AgPtCuAl5 (P4mm, #99) (uniaxially strained by -0.75% along [001]) was studied in DFT-HSE06, where its density of states within about 0.2 eV of the Fermi level equals 0.244 states/eV per atom.

Within DFT-PBEsol, Ba2PtCu (R3m, #160) is found to have a density of states within about 0.2 eV of the Fermi level of 0.908 states/eV per atom, a mean Fermi velocity of 3.036 10⁵ m/s, a shear modulus (Hill average) of 7.41 GPa, a Young's modulus (Hill average) of 19.77 GPa, an elastic constant C11 of 54.72 GPa and an elastic constant C12 of 25.63 GPa.

Within DFT-r2SCAN, Nb3CrAl2Ge2 (P3m1, #156) (remark: not the ground state) is found to have a density of states within about 0.2 eV of the Fermi level of 0.515 states/eV per atom, a spin polarisation near the Fermi level of -0.27 % and a largest spin moment on one atom of 3.529 μB.

IrRhNi2Al4 (R-3m, #166) was studied in DFT (LDA), where its density of states within about 0.2 eV of the Fermi level equals 0.547 states/eV per atom.

IrRh2Fe3Pt2 (Fmmm, #69) was studied in DFT-PBEsol, where its density of states within about 0.2 eV of the Fermi level equals 0.849 states/eV per atom, its spin polarisation near the Fermi level equals 6.33 % and its largest spin moment on one atom equals 2.953 μB.

TiAu3 (Pmmn, #59) was studied in MS0, where its density of states within about 0.2 eV of the Fermi level equals 0.572 states/eV per atom.

Within DFT-r2SCAN, ScNiC2 (P4/nmm, #129) is found to have a density of states within about 0.2 eV of the Fermi level of 0.392 states/eV per atom, a shear modulus (Hill average) of 100.9 GPa, a Young's modulus (Hill average) of 258.5 GPa, an elastic constant C11 of 323.0 GPa, an elastic constant C12 of 149.0 GPa and an elastic constant C13 of 103.1 GPa.

Cu3Ir4 (I4/mmm) was studied in DFT-r2SCAN, where its density of states within about 0.2 eV of the Fermi level equals 0.755 states/eV per atom.

Within optB88-vdW, Rb4IrS4 (C2/m, #12) (in the Cs4IrS4 lattice) is found to have a density of states within about 0.2 eV of the Fermi level of 0.489 states/eV per atom, a spin polarisation near the Fermi level of -85.94 % and a largest spin moment on one atom of 1.362 μB.

Ba2Cd2As2O (I4/mmm) was studied in DFT (LDA), where its density of states within about 0.2 eV of the Fermi level equals 0.118 states/eV per atom.

Within DFT-PBEsol, YPd2In3 (P6/mmm) is found to have a density of states within about 0.2 eV of the Fermi level of 0.414 states/eV per atom, a shear modulus (Hill average) of 45.44 GPa, a Young's modulus (Hill average) of 118.7 GPa, an elastic constant C11 of 141.7 GPa, an elastic constant C12 of 65.83 GPa and an elastic constant C13 of 81.05 GPa.

ordered Sn0.5Si3.5C (Cm, #8) was studied in r2SCAN-L, where its density of states within about 0.2 eV of the Fermi level equals 0.028 states/eV per atom.

Au2CuSbS4 (I-42m, #121) was studied in LAK, where its density of states within about 0.2 eV of the Fermi level equals 0.218 states/eV per atom.

Within DFT-PBEsol, Co2Pb5 (R-3m, #166) (in the Pt2Pb5 lattice) is found to have a density of states within about 0.2 eV of the Fermi level of 0.871 states/eV per atom.

Sn5GeSi4 (Cm) was studied in DFT-PBEsol, where its density of states within about 0.2 eV of the Fermi level equals 0.041 states/eV per atom.

Within DFT-PBEsol, europium (Eu) (P63/mmc, #194) (remark: doubtful) is found to have a density of states within about 0.2 eV of the Fermi level of 1.874 states/eV per atom.

Tm2PdPtBi2 (P-4m2, #115) (in the Tm2PdPtSb2 lattice) was studied in DFT-r2SCAN (remark: doubtful: the average over energy may be far from the value at the Fermi level itself, and can even change the other way), where its density of states within about 0.2 eV of the Fermi level equals 1.085 states/eV per atom.

hcp Al (P63/mmc) was studied in DFT-r2SCAN, where its density of states within about 0.2 eV of the Fermi level equals 0.393 states/eV per atom, its mean Fermi velocity equals 15.12 10⁵ m/s, its shear modulus (Hill average) equals 30.14 GPa, its Young's modulus (Hill average) equals 81.28 GPa, its elastic constant C11 equals 143.1 GPa and its elastic constant C12 equals 67.62 GPa. In experiments on Al (Fm-3m), the shear modulus is 25 GPa. In experiments on Al (fcc, Fm-3m), the Young's modulus is 70 GPa.

Within rMS-RPBEl, SnGeSi (P-3m1, #164) is found to have a density of states within about 0.2 eV of the Fermi level of 0.190 states/eV per atom.

TiMoMn4 (F-43m, #216) (ε_biax = -0.8% in the (001) plane) was studied in DFT-PBEsol (remark: doubtful: the average over energy may be far from the value at the Fermi level itself, and can even change the other way), where its density of states within about 0.2 eV of the Fermi level equals 1.579 states/eV per atom.

Within r2SCAN+rVV10, MgHfTe2 (P63/mmc, #194) is found to have a density of states within about 0.2 eV of the Fermi level of 0.026 states/eV per atom.

Within DFT-r2SCAN, PbSiGe2 (Pmm2, #25) ((001) plane strained biaxially by +1.5%, remaining dimensions unchanged) is found to have a density of states within about 0.2 eV of the Fermi level of 0.080 states/eV per atom, an energy relative to the unstrained cell of 4.742 meV/atom and a mean in-plane stress, positive in tension of 1.858 GPa.

Ta5VPd2 (P-4m2, #115) was studied in DFT-PBEsol, where its density of states within about 0.2 eV of the Fermi level equals 1.162 states/eV per atom, its spin polarisation near the Fermi level equals 6.47 % and its largest spin moment on one atom equals 0.205 μB.

Within DFT-r2SCAN, La2Au4Zn2AlGa (C222, #21) (sheared by +1.8% between the [100] and [010] axes) (remark: doubtful: the k-mesh, or the interpolation on it, may be too coarse) is found to have a density of states within about 0.2 eV of the Fermi level of 0.606 states/eV per atom.